We ran PET-MAD-S 1.6 (machine-learned potential) on Ti₄CdCu (Cmmm, no. 65) (remark: doubtful: the cell and its end members may not have kept one structure) and found that its energy of mixing from Ti2Cu and Ti2Cd in the I4/mmm structure is 59.41 meV/atom.